rev-vdW-DF2 gives the band of the torsion of OH bonded to Hf (the lower in wavenumber of 2 such; one mode per cell) at the reacting site before the step O-Hf(C5H5)(OH)2* + H2O → O-Hf(OH)3* + CpH (earlier: HfCp(NMe2)3 binds at O-H and loses NMe2 as HNMe2, then H2O replaces the grafted group's NMe2 with OH, releasing HNMe2 (twice)) on SiO₂(101) (α-cristobalite, 4.9 single silanols/nm²) (cell covering 1.6 square nanometres) (remark: not checked against measurements; less sure, as it couples to atoms that were held) an infrared band strength per cell for out-of-plane polarisation of 38 km/mol. DFT (PBEsol) gives the band of the symmetric Si-H stretch of SiH2 bonded to Cl and Ge (one mode per cell) at the reacting site after the step SiH2Cl2(g) → SiH2Cl* + Cl* (at the two atoms of one dimer (bare Si and bare Ge)) on (2×1) Si(001) with H termination everywhere else (cell covering 2.4 square nanometres) (remark: not checked against measurements; the product may have lower forms) an infrared band strength per cell for out-of-plane polarisation of 0.4 km/mol. rev-vdW-DF2 predicts that the band of the bend of OH bonded to Ga and In (the 2nd highest in wavenumber of 3 such; one mode per cell) at the reacting site after the step O-H* + AlMe3 → O-AlMe2* + CH4 on InGaZnO₄ (amorphous, surface OH: 6.9 nm⁻²) (cell covering 1.2 square nanometres) (remark: not checked against measurements; one small patch, and a learned potential made the glass; the product may have lower forms) has an infrared band strength per cell for out-of-plane polarisation of 21 km/mol. rev-vdW-DF2 gives the band of the antisymmetric Hf-O stretch of O bonded to four Hf (one mode per cell) at the reacting site before the step (O)2HfCl2* + H2O → (O)2HfCl(OH)* + HCl (earlier: HfCl4 binds at O-H and loses Cl as HCl, then the grafted group loses Cl as HCl to another O-H) on hydroxylated m-HfO₂(-111) surface (OH coverage: 2.3 nm⁻² terminal, 2.3 nm⁻² bridging) (cell covering 1.3 square nanometres) (remark: not checked against measurements; less sure, as it couples to atoms that were held) an infrared band strength per cell for out-of-plane polarisation of 12 km/mol. r2SCAN+rVV10 predicts that the band of the Hf-Cl stretch of Cl bonded to Ge and Hf (one mode per cell) at the reacting site after the step HfCl4 → HfCl3* + Cl* on clean (100) face of germanium with p(2×2)-ordered buckled dimers (cell covering 1.3 square nanometres) (remark: not checked against measurements; the product may have lower forms) has an infrared band strength per cell for out-of-plane polarisation of 0.6 km/mol. DFT (PBEsol) predicts that the band of the rock of NH2 bonded to Mo and N (mixed with the twist of NH2 bonded to Mo and N; bend of NH bonded to two Mo and N; one mode per cell) at the reacting site after the step N2H4 → NHNH2* + H* (N2H4 dissociates at a bond to H) on pristine Mo(110) (cell covering 1.1 square nanometres) (remark: not checked against measurements; the product may have lower forms) has an infrared band strength per cell for out-of-plane polarisation of 0.0 km/mol. DFT (PBEsol) predicts that the band of the rock of CH3 bonded to Si (mixed with the antisymmetric Si-C stretch of CH3 bonded to Si; the 3rd highest in wavenumber of 3 such; 2 modes per cell) at the reacting site before the step O-SiMe3* + AlMe3 → O-AlMe2* + SiMe4 (earlier: SiMe3(NMe2) binds at O-H and loses NMe2 as HNMe2) on OH-terminated α-Al₂O₃(0001) with 15.3 bridging OH nm⁻² (cell covering 1.4 square nanometres) (remark: not checked against measurements) has an infrared band strength per cell for out-of-plane polarisation of 2.8 km/mol. rev-vdW-DF2 gives the band of the antisymmetric N-H stretch of hydrogen-bonded NH2 bonded to Si (one mode per cell) at the reacting site after the step N-H* + SiMe3(NMe2) → N-SiMe3* + HNMe2 on β-Si₃N₄(10-10) with NH₂ and NH coverages of 4.5 and 4.5 nm⁻² (cell covering 1.3 square nanometres) (remark: not checked against measurements; the product may have lower forms) an infrared band strength per cell for out-of-plane polarisation of 7.8 km/mol. DFT (PBEsol) predicts that the band of the symmetric C-H stretch of CH3 bonded to C (2 modes per cell) at the reacting site after the step Ru(dmbd)(CO)3 → Ru(dmbd)(CO)2* + CO* (dmbd = 2,3-dimethylbutadiene) on pristine W(110) (cell covering 1.1 square nanometres) (remark: not checked against measurements; the product may have lower forms) has an infrared band strength per cell for out-of-plane polarisation of 1.8 km/mol. rev-vdW-DF2 gives the band of the Sn-Cl stretch of Cl bonded to Sn (one mode per cell) at the reacting site after the step HfCl4 → HfCl3* + Cl* on uncovered rutile SnO₂(110) slab (cell covering 1.3 square nanometres) (remark: not checked against measurements; the product may have lower forms; less sure, as it couples to atoms that were held) an infrared band strength per cell for out-of-plane polarisation of 16 km/mol. DFT (PBEsol) gives the band of the less bonded S-H stretch of hydrogen-bonded SH2 bonded to Zn (the higher in wavenumber of 2 such; one mode per cell) at the reacting site after the step S-H* + SiMe3(NMe2) → S-SiMe3* + HNMe2 on H₂S-covered zinc-blende ZnS(110) (one molecule per topmost Zn, degree of dissociation into SH and H equal to 1/3) (cell covering 1.2 square nanometres) (remark: not checked against measurements; the product may have lower forms) an infrared band strength per cell for out-of-plane polarisation of 7.6 km/mol. rev-vdW-DF2 predicts that the band of the antisymmetric Si-C stretch of CH3 bonded to Si (mixed with the rock of CH3 bonded to Si; 2 modes per cell) at the reacting site after the step O-H* + SiMe3(NMe2) → O-SiMe3* + HNMe2 on hydroxyl-bearing (111) face of Y₂O₃ (bixbyite structure) with 3.1 OH per nm² in bridging sites (cell covering 1.9 square nanometres) (remark: not checked against measurements; the product may have lower forms) has an infrared band strength per cell for out-of-plane polarisation of 0.4 km/mol.